Calculated properties

| crystal | symmetry | functional | remark | K0 [GPa] |
|---|---|---|---|---|
| C2Mo2Nb | #166 | GGA-PBEsol | - | 297 |
| HLaTe2 | #11 | SevenNet-0 (machine-learned potential) | doubtful: it relaxed to a cell whose proportions differ from the given one's by over 8% | 28 |